First-principles data

At the rev-vdW-DF2 level, the band of the O-H stretch of hydrogen-bonded OH bonded to Si (the lower in wavenumber of 2 such; one mode per cell) at the reacting site after the step O-H* + O-Ru(C5H5)* → (O)2Ru* + CpH (earlier: RuCp2 binds at O-H and loses Cp as CpH) on OH-terminated amorphous SiO$_2$ (4.1 OH nm⁻²) (cell area 1.5 nm²) (remark: such values missed their lab check in r2SCAN+rVV10; one small patch, and a learned potential made the glass; the product may have lower forms) shows a harmonic vibrational wavenumber ν̃ of 3298 cm⁻¹.